{"formula": "monoclinic Cd4ZnSe3STe", "sg": "C2, No. 5", "case": "C2 ordering, 40% unlike pairs", "xc": "Stillinger-Weber (force field)", "ΔE relative to the Imm2 ordered structure (40% unlike pairs) [meV/atom]": -1.399}
{"formula": "monoclinic BeHgZn3Se5", "sg": "C2, No. 5", "case": "C2 ordering, 50% unlike pairs", "xc": "HSE12", "remark": "doubtful: it includes the strain energy of another functional's geometry", "ΔE relative to the Imm2 ordered structure (40% unlike pairs) [meV/atom]": -0.281}
{"formula": "tetragonal ScAl2Ga2N5", "sg": "I-4m2, No. 119", "case": "Imm2 ordering, 0% unlike pairs", "xc": "MACE-MPA-0 (machine-learned potential)", "ΔE relative to the Imm2 ordered structure (40% unlike pairs) [meV/atom]": -2.274}